First-principles data

strontium palladium gold germanide (SrPdAu₂Ge) (Imm2, No. 44) by r2SCAN => average Bader charge of Sr 1.46 e, average Bader charge of Pd -0.36 e, average Bader charge of Au -0.65 e, average Bader charge of Ge 0.21 e